{"formula": "In0.375Al0.625As0.6875P0.3125/GaAs on GaAs(001)", "xc": "HSE06 with spin–orbit coupling", "electron barrier from the first layer into the second [eV]": -0.173, "hole barrier from the first layer into the second [eV]": -0.373, "calculated first layer's gap [eV]": 1.850, "calculated second layer's gap [eV]": 1.304}
{"formula": "Zn0.1875Cd0.8125S/ZnSe0.6875Te0.3125 on Zn0.1875Cd0.8125S(001)", "xc": "HSE06 with spin–orbit coupling", "electron barrier from the first layer into the second [eV]": 0.677, "hole barrier from the first layer into the second [eV]": -1.071, "calculated first layer's gap [eV]": 2.260, "calculated second layer's gap [eV]": 1.865}
{"formula": "β-(Al0.625Ga0.375)2O3/β-(Al0.25Ga0.75)2O3 heterojunction (substrate: β-(Al0.625Ga0.375)2O3(−201))", "xc": "a dielectric-dependent hybrid with spin–orbit coupling", "electron barrier from the first layer into the second [eV]": -0.748, "calculated first layer's gap [eV]": 6.704, "calculated second layer's gap [eV]": 5.701}
{"formula": "MgSSe (Se fraction 0.75)/ZnSTe (Te fraction 0.4375) heterojunction (substrate: InP(001))", "xc": "HSE06 with spin–orbit coupling", "electron barrier from the first layer into the second [eV]": -0.183, "hole barrier from the first layer into the second [eV]": -1.390, "calculated first layer's gap [eV]": 3.623, "calculated second layer's gap [eV]": 2.049}